Computed values

r2SCAN+rVV10 predicts that an F atom (bonded to C, and to Hf of the surface) of intact adsorbed CHF3 on fluorinated (-111) facet of m-HfO2 (θ_F = 18.3 nm⁻²) (coverage 0.76 per nm²) (remark: the surface is metastable, as it has a lower form) has a bond length F-C of 1.39 Å, a bond length F-Hf (to the surface) of 2.60 Å and a height above the adsorbate-free surface's top heavy atom of 0.3 Å.